Computed values

YScInN3, (010) film, about 7 Å thick (on the ordered crystal's own axes), with Al for the outermost Y by WC => ionization energy 4.65 eV